Simulation summary

diffusion of Cu along the (10-12)[1-210] symmetric tilt GB in hcp Ru / RPBE (remark: the same calculation in r2SCAN missed its lab check) / E_seg relative to the most stable bulk Ru site (negative = bound) -0.49 eV